Cd2Mg2SSe3 (space group P3m1) | r²SCAN | volume 26.7 Å³/atom
Al<sub>2</sub>W (space group Cmcm) | HSE06 | formation energy -0.14 eV/atom
CaIrMnSi2 (space group I-4m2) | r²SCAN | calculated band gap 0.00 eV
CoLaP (space group I4<sub>1</sub>md), -0.8% biaxial strain in the (001) plane | PBEsol | density of states within about 0.2 eV of the Fermi level 0.968 states/eV per atom | energy relative to the unstrained cell 1.316 meV/atom | mean in-plane stress, positive in tension -1.541 GPa
NbAu3 (space group P4/mmm) | r²SCAN | volume 17.5 Å³/atom
Mg<sub>2</sub>SeTe (space group P3m1) | HSE06 | calculated smallest direct gap 2.631 eV
HgSe<sub>2</sub>Sn (space group P6<sub>3</sub>mc) | HSE06 | calculated smallest direct gap 1.218 eV
Cs3RbTe2 (space group P-4m2) | HSE06 | elastic Debye temperature 97.47 K
Bi<sub>2</sub>La<sub>2</sub>PSbY<sub>2</sub> (space group P2/m) | HISS | density of states within about 0.4 eV of the Fermi level 0.091 states/eV per atom | highest zone-centre vibration of the computed cell 225.8 cm⁻¹ | energy of mixing from La4PSbBi2 and Y4PSbBi2 in the P2/m structure 25.46 meV/atom
ILa<sub>2</sub>Ni<sub>2</sub> (space group P-6m2) | SCAN | volume 25.8 Å³/atom
MgPdScSn (space group F-43m) | PBEsol | volume 18.9 Å³/atom
Au<sub>3</sub>Ru (space group P-6m2) | LDA | calculated band gap 0.00 eV
NaAlTe2 (space group I-42d), on the lattice of AgAlTe2 | revM06 | calculated band gap 4.67 eV
AsCu<sub>2</sub>PPt<sub>2</sub>S<sub>4</sub> (space group Cm), at 12 GPa | HISS+SOC | calculated smallest direct gap 1.918 eV
BaLa<sub>2</sub>Mg<sub>3</sub> (space group P4/mmm) | PBEsol | bulk modulus 28 GPa
Co3Cu (space group I4/mmm) | r²SCAN (remark: without LO-TO splitting) | highest zone-center phonon 272 cm-1